DFT results

Formula	Symmetry	Case	Functional	Strain normal to the (001) plane [%]
tetragonal PbSn<sub>4</sub>S<sub>5</sub>	I4/mmm	-0.75% biaxial strain in the (001) plane	GGA-PBEsol	0.152